Computed values

PBE predicts that Ga2Ge4LiMn6 [P6/mmm] has a largest local moment of 2.24 μ_B, a magnetisation μ0M of 0.82 T, a magnitude of the spin polarization at the Fermi level of 10 % and a lowest energy among non-FM spin configurations, referenced to FM of 21 meV per magnetic atom.